Dy4B4O11F2 [C2/c] by HSE06 (remark: 4f levels left out) => calculated lowest direct bandgap 7.43 eV
orthorhombic F8 Li1 Lu2 Na1 [Cmcm] by r2SCAN => calculated lowest direct bandgap 7.46 eV